LuPdIn intermetallic in P-62m, under biaxial strain of +2% in the (0001) plane; DFT (PBEsol) (remark: doubtful); energy relative to the unstrained structure: 7.134 meV/atom
CsI in Fm-3m, +2% biaxial strain in the (111) plane; DFT (PBEsol); energy relative to the unstrained structure: 1.301 meV/atom; half-trace of the in-plane stress tensor (compression negative): 0.189 GPa
α-Ga2O3, +1.5% uniaxial strain parallel to [1-100]; MACE-MPA-0 (machine-learned potential); energy relative to the unstrained structure: 1.647 meV/atom; stress along the uniaxial loading direction (positive for tension): 3.493 GPa
WGeSi in Amm2, under uniaxial strain of +2% in the [010] direction, other dimensions fixed; r2SCAN meta-GGA; energy relative to the unstrained structure: 7.241 meV/atom; stress along the uniaxial loading direction (positive for tension): 8.238 GPa
titanium cobalt silicide (TiCoSi) in P-62m, -1.5% uniaxial strain parallel to [0001]; PET-OMat-S (machine-learned potential); energy relative to the unstrained structure: 1.463 meV/atom; stress along the uniaxial loading direction (positive for tension): -2.359 GPa
Ga8Te3Se3S2 in Cm, +3% uniaxial strain parallel to [010]; SevenNet-0+D3(BJ) (machine-learned potential); energy relative to the unstrained structure: 3.759 meV/atom; stress along the uniaxial loading direction (positive for tension): 1.519 GPa
GeSnS3Se in P3m1, (0001) plane strained biaxially by -4.5%, remaining dimensions unchanged; r2SCAN+rVV10; energy relative to the unstrained structure: 55.62 meV/atom; half-trace of the in-plane stress tensor (compression negative): -9.825 GPa
wurtzite AlN, under biaxial strain of -1.5% in the (0001) plane; DFT (PBE); energy relative to the unstrained structure: 7.082 meV/atom; half-trace of the in-plane stress tensor (compression negative): -7.170 GPa
GeSi2O6 in C2, shear strain of +3% between the [010] and [100] directions; r2SCAN meta-GGA (remark: doubtful: it includes the strain energy of another functional's geometry); energy relative to the unstrained structure: 1.094 meV/atom
WSeTe in P-6m2, under biaxial strain of +1% in the (0001) plane; PBE+D3(BJ); energy relative to the unstrained structure: 2.572 meV/atom; half-trace of the in-plane stress tensor (compression negative): 1.895 GPa
NbMoGe2Si2 in Pm, under biaxial strain of -0.75% in the (001) plane; PET-OMat-S (machine-learned potential); energy relative to the unstrained structure: 1.734 meV/atom; half-trace of the in-plane stress tensor (compression negative): -2.378 GPa
InBP2 in R3m, (0001) plane strained biaxially by -3.6%, remaining dimensions unchanged; PET-OMAD-S (machine-learned potential); energy relative to the unstrained structure: 26.46 meV/atom; half-trace of the in-plane stress tensor (compression negative): -6.985 GPa
hafnium titanium nickel silicide (HfTi2Ni2Si3) in Pm, (001) plane strained biaxially by +3%, remaining dimensions unchanged; PET-OMat-S (machine-learned potential); energy relative to the unstrained structure: 22.52 meV/atom; half-trace of the in-plane stress tensor (compression negative): 7.568 GPa
Hg3SO6 in P3121, (0001) plane strained biaxially by +2.4%, remaining dimensions unchanged; rev-vdW-DF2; energy relative to the unstrained structure: 9.855 meV/atom; half-trace of the in-plane stress tensor (compression negative): 4.608 GPa
ordered Ge0.5Si2.5N4 in Pm, under biaxial strain of -1% in the (001) plane; GFN1-xTB (tight binding); energy relative to the unstrained structure: 2.320 meV/atom; half-trace of the in-plane stress tensor (compression negative): -3.256 GPa
Sc3InN4 in P4/mmm, +1% uniaxial strain along [100]; PET-MAD-S 1.6 (machine-learned potential); energy relative to the unstrained structure: 1.258 meV/atom; stress along the uniaxial loading direction (positive for tension): 3.446 GPa
GeSi3 in P3m1, +2% biaxial strain in the (10-10) plane, other dimensions held; PET-OMat-S (machine-learned potential); energy relative to the unstrained structure: 9.872 meV/atom; half-trace of the in-plane stress tensor (compression negative): 3.649 GPa
indium gallium aluminum oxide (InGa2AlO6) in R3, (0001) plane strained biaxially by -1.5%, remaining dimensions unchanged; WC; energy relative to the unstrained structure: 7.967 meV/atom; half-trace of the in-plane stress tensor (compression negative): -8.497 GPa
MnFeNi6 intermetallic in P4/mmm, under biaxial strain of +0.75% in the (001) plane; SevenNet-0 (machine-learned potential); energy relative to the unstrained structure: 0.687 meV/atom; half-trace of the in-plane stress tensor (compression negative): 1.295 GPa
cerium tin lead oxide (Ce2SnPbO6) in R3, under biaxial strain of +1% in the (0001) plane; DFT (PBEsol); energy relative to the unstrained structure: 1.365 meV/atom; half-trace of the in-plane stress tensor (compression negative): 1.561 GPa
Zr3Si3N8 in R3, -4.5% biaxial strain in the (0001) plane; MACE-MPA-0 (machine-learned potential); energy relative to the unstrained structure: 42.82 meV/atom; half-trace of the in-plane stress tensor (compression negative): -13.63 GPa
scandium indium oxide (ScInO3) in R3c, under biaxial strain of +0.5% in the (10-10) plane; r2SCAN meta-GGA; energy relative to the unstrained structure: 0.517 meV/atom; half-trace of the in-plane stress tensor (compression negative): 1.347 GPa
titanium bromide (TiBr2), nanosheet, uniaxially strained by +1.2% along a shortest lattice vector; r2SCAN meta-GGA; energy relative to the unstrained structure: 0.899 meV/atom; in-plane uniaxial stress (+ tensile, − compressive): 0.803 N/m
strontium calcium ruthenium oxide (SrCaRu2O6) in I-42m, +3% uniaxial strain parallel to [100]; SevenNet-l3i5 (machine-learned potential); energy relative to the unstrained structure: 4.587 meV/atom; stress along the uniaxial loading direction (positive for tension): 4.041 GPa